intermetallic ScPt$_2$Ag (space group I4/mmm, #139) was studied in vdW-DF-cx, where its formation energy per atom equals -0.82 eV per atom.
RbB$_2$NbO$_6$ (space group R-3, #148) was studied in r²SCAN+D3(BJ)-ATM, where its formation energy per atom equals -2.70 eV per atom.
YHCl$_2$ (space group P6$_3$/mmc, #194) (on the lattice of LaHCl2) was studied in TM, where its calculated E$_g$ (direct) equals 3.795 eV.
rocksaline MgMoN$_2$ was studied in PET-OMAD-S (machine-learned potential), where its elastic constant C$_{44}$ equals 179.1 GPa, its Poisson's ratio (Hill) equals 0.188, its v$_L$ (polycrystal) equals 8.947 km s⁻¹, its aggregate shear-wave velocity V$_S$ equals 5.545 km s⁻¹ and its Debye temperature Θ$_D$ from the average sound velocity equals 857.5 K.
SrClBr (space group R-3m, #166) was studied in optB88-vdW (remark: without LO-TO splitting), where its top zone-centre optical mode equals 179 1/cm.
ordered Sr$_{0.8}$Ca$_{0.2}$S (space group I4/mmm, #139) was studied in mBEEF, where its directionally averaged hole effective mass (harmonic mean) equals 0.636 m_0.
CsZnAs (cesium zinc arsenide) (space group P6$_3$/mmc, #194) was studied in r²SCANh, where its calculated E$_g$ (direct) equals 1.244 eV.
Within DFT (LDA), Pt8NiPd (space group P4/m) (+1.6% biaxial strain in the (001) plane) is found to have a net spin moment of 0.15 Bohr magnetons per atom.
Within PBEsol+SOC, L12 CrPd3 (space group Pm-3m) is found to have a net spin moment of 0.00 Bohr magnetons per atom.
Within PET-OMat-S (machine-learned potential), CoBi$_2$O$_6$ (cobalt bismuth oxide) (space group P-31m, #162) is found to have a volume of 13.3 Å³/atom.
Within DFT (PBEsol), Ti$_4$AlN$_2$S (space group P-6m2, #187) is found to have a formation energy per atom of -1.52 eV per atom.
GaSeS (space group Pmna, #53) was studied in PET-OMat-S (machine-learned potential), where its formation energy per atom equals -0.47 eV per atom.